{"compound": "2H-Se₂W", "system": "+1% (0001) biaxial strain", "method": "PBE+D3(BJ)", "strain energy per atom [meV atom⁻¹]": 2.733, "average of the two in-plane principal stresses (tension taken as positive) [GPa]": 2.243}
{"compound": "alpha-quartz O₂Si", "system": "+0.75% (0001) biaxial strain", "method": "DFT-PBEsol", "strain energy per atom [meV atom⁻¹]": 0.075, "average of the two in-plane principal stresses (tension taken as positive) [GPa]": 0.543}
{"compound": "alpha-B₆O", "system": "uniaxial [11̄00] strain of +0.8%", "method": "DFT-PBEsol", "strain energy per atom [meV atom⁻¹]": 0.758, "applied uniaxial stress (σ > 0 for tension) [GPa]": 4.407}
{"compound": "O₆PbSnSr₂", "space_group": "C2/m", "system": "+4.5% (001) biaxial strain", "method": "optB88-vdW", "strain energy per atom [meV atom⁻¹]": 31.52, "average of the two in-plane principal stresses (tension taken as positive) [GPa]": 7.297}